We ran DFT-PBE on Os9Zn2B8 in R3m and found that its density is 15.12 g/cm³, its energy above competing phases is 33 meV/atom, its cohesive energy is 6.90 eV/atom and its states at Fermi level is 0.33 per eV per atom. When tetragonal NbI4F in I4/m is calculated with r2SCAN+rVV10, the density is 5.11 g/cm³ and the cohesive energy is 3.31 eV/atom. When tetragonal Tl2CoF4 in I4/mmm is calculated with DFT-r2SCAN, the density is 7.69 g/cm³, the energy above competing phases is -4 meV/atom and the cohesive energy is 3.84 eV/atom. When tetragonal Zn2PbSb2 in I4cm is calculated with DFT-r2SCAN, the density is 7.47 g/cm³, the energy above competing phases is 24 meV/atom, the cohesive energy is 2.20 eV/atom and the states at Fermi level is 0.212 per eV per atom. We ran DFT-r2SCAN on orthorhombic Ca4La2Au2Cd in Immm and found that its density is 5.53 g/cm³, its energy above competing phases is 58 meV/atom, its cohesive energy is 3.15 eV/atom and its states at Fermi level is 0.99 per eV per atom. When tetragonal BaVN2 in P4/nmm is calculated with DFT-r2SCAN, the density is 5.80 g/cm³. When tetragonal CaMnF4 in I4/mcm is calculated with r2SCAN+U, the density is 3.73 g/cm³ and the energy above competing phases is 24 meV/atom. When Ba2ScOsO6 in Cmcm is calculated with DFT-r2SCAN, the density is 7.34 g/cm³ and the cohesive energy is 6.07 eV/atom. When Ta6AlGe in C2 is calculated with DFT-PBE, the density is 13.91 g/cm³, the energy above competing phases is 61 meV/atom, the cohesive energy is 7.17 eV/atom and the states at Fermi level is 0.73 per eV per atom. We ran DFT-r2SCAN on triclinic Fe(OH)2Cl·H2O in P1 and found that its density is 2.36 g/cm³, its energy above competing phases is 64 meV/atom and its cohesive energy is 3.76 eV/atom. We ran r2SCAN+rVV10 on NaInTe2 in I4/mcm and found that its density is 5.29 g/cm³, its energy above competing phases is -20 meV/atom and its cohesive energy is 2.93 eV/atom. When monoclinic CaCoF4 in P2/c is calculated with r2SCAN+U, the density is 3.88 g/cm³ and the energy above competing phases is 15 meV/atom. When half-Heusler TmPtSb is calculated with DFT-r2SCAN, the density is 11.69 g/cm³ and the energy above competing phases is -210 meV/atom. When tetragonal Ba2OTe in P4/nmm is calculated with DFT-PBE, the density is 5.31 g/cm³, the energy above competing phases is -41 meV/atom and the cohesive energy is 4.54 eV/atom. When CsTaN2 in I-42d is calculated with r2SCAN+rVV10, the density is 6.78 g/cm³, the energy above competing phases is -256 meV/atom and the cohesive energy is 5.85 eV/atom. When rhombohedral Ba2MgAs2O6 in R-3m is calculated with r2SCAN+rVV10, the density is 5.50 g/cm³, the energy above competing phases is 72 meV/atom and the cohesive energy is 5.11 eV/atom. When monoclinic Na2AgF4 in P21/c is calculated with DFT-r2SCAN, the density is 4.03 g/cm³, the energy above competing phases is -13 meV/atom and the cohesive energy is 3.49 eV/atom. When L12 TaIr3 in Pm-3m is calculated with DFT-PBE, the density is 20.84 g/cm³, the cohesive energy is 8.22 eV/atom and the states at Fermi level is 0.33 per eV per atom. When TaIr3 (Pm-3m) is measured, the density is 20.6 g/cm³ (approximate). We ran DFT-r2SCAN on orthorhombic Sr2Tl3Bi5 in Cmmm and found that its density is 9.46 g/cm³, its energy above competing phases is 34 meV/atom, its cohesive energy is 2.53 eV/atom and its states at Fermi level is 0.28 per eV per atom. We ran r2SCAN+rVV10 on P8Cl in C2/m and found that its density is 2.53 g/cm³. We ran r2SCAN+rVV10 on monoclinic MnNb2S4 in C2 and found that its density is 4.61 g/cm³, its energy above competing phases is 191 meV/atom, its cohesive energy is 5.32 eV/atom and its states at Fermi level is 0.22 per eV per atom. Measurements on Mn0.5NbS2 (alloy, hexagonal) find a density of 4.71 g/cm³. When cubic La3CBi in Pm-3m is calculated with DFT-r2SCAN, the density is 7.43 g/cm³, the cohesive energy is 4.98 eV/atom and the states at Fermi level is 0.74 per eV per atom. When rhombohedral HoZrS2 in R-3m is calculated with DFT-PBE, the density is 6.93 g/cm³, the energy above competing phases is 135 meV/atom and the states at Fermi level is 0.47 per eV per atom. When monoclinic ReF4 in C2/m (without spin polarization) is calculated with DFT-r2SCAN, the density is 5.49 g/cm³ and the cohesive energy is 4.48 eV/atom. Experiment gives ReF4 (phase not stated) a density of 7.49 g/cm³. We ran DFT-r2SCAN on cubic KPtP in P213 and found that its density is 6.54 g/cm³, its cohesive energy is 4.06 eV/atom and its states at Fermi level is 0.19 per eV per atom. When tetragonal AgFeS2 in P-4m2 is calculated with DFT-r2SCAN, the density is 4.55 g/cm³ and the cohesive energy is 3.78 eV/atom. Measurements on AgFeS2 (chalcopyrite, I-42d) find a density of 4.53 g/cm³. We ran DFT-PBE on tetragonal CaCu2O4 in I41/a (without spin polarization) and found that its density is 4.82 g/cm³ and its cohesive energy is 4.36 eV/atom. We ran DFT-PBE on orthorhombic LiEuAs in Pnma and found that its density is 5.92 g/cm³, its energy above competing phases is -65 meV/atom, its cohesive energy is 3.22 eV/atom and its states at Fermi level is 0.30 per eV per atom. When BaC2O4F2 in Ccce is calculated with DFT-r2SCAN, the density is 3.58 g/cm³, the energy above competing phases is 149 meV/atom and the cohesive energy is 5.53 eV/atom. We ran DFT-PBE on orthorhombic MgTe2 in Pnnm and found that its density is 5.00 g/cm³, its energy above competing phases is 44 meV/atom and its cohesive energy is 2.65 eV/atom. When Ti2SiC MAX phase is calculated with DFT-r2SCAN, the density is 4.38 g/cm³, the energy above competing phases is 34 meV/atom, the cohesive energy is 6.27 eV/atom and the states at Fermi level is 0.40 per eV per atom. We ran DFT-r2SCAN on orthorhombic BaSnS3 in Pnma and found that its density is 4.70 g/cm³, its energy above competing phases is 3 meV/atom and its cohesive energy is 4.16 eV/atom. When BaSnS3 (monoclinic) is measured, the density is 4.14 g/cm³ (experimental).